Simulation summary

Q: What does r2SCAN give for In5GaAs4Sb2 (Pmm2)?
A: The a-axis lattice constant is 4.376 angstrom, the cell length b is 4.378 angstrom, the c-axis lattice parameter is 18.56 angstrom, the mass density is 5.543 g/cm³ and the mean nearest-neighbor separation is 2.661 angstrom.

Task: estimate the HSE06 result for Mg3TeSe2 (Immm) (+2% equibiaxial strain in (010)).
Answer: a-axis lattice constant 4.044 angstrom, cell length b 5.572 angstrom, c-axis lattice parameter 12.17 angstrom, mass density 4.342 g/cm³, mean nearest-neighbor separation 2.753 angstrom and min. Se–1NN distance 2.736 angstrom

Q: What does r2SCAN give for Au2SnSb2 (R-3m) (-3% equibiaxial strain in (0001))?
A: The a-axis lattice constant is 4.021 angstrom, the c-axis lattice parameter is 25.57 angstrom, the mass density is 10.52 g/cm³, the mean nearest-neighbor separation is 2.846 angstrom, the min. Sb–1NN distance is 2.848 angstrom and the longest center-to-vertex distance in the Sb coordination polyhedron is 3.021 angstrom.

Task: estimate the PBEsol result for ordered K0.5Rb0.5UO3 (Fm-3m) ([111] axis strained uniaxially by +2%).
Answer: a-axis lattice constant 8.613 angstrom, mass density 7.245 g/cm³, mean nearest-neighbor separation 2.326 angstrom, min. Rb–1NN distance 3.018 angstrom, longest center-to-vertex distance in the Rb coordination polyhedron 3.072 angstrom and mean ε_trans -0.672 %